Simulation summary

We ran DFT-PBEsol on Nb on the Si site in zinc blende Ge0.5Si0.5 in F-43m, #216 (ordered structure, charge state -1, 2 unpaired electrons) (remark: from a small supercell, whose images affect the defect strongly) and found that its radial distance R of the 4 nearest Ge atoms from Nb is 2.51 Å and its Nb–Ge bond-stretching stiffness for each of the 4 Ge atoms closest to Nb is 9.4 eV/Å².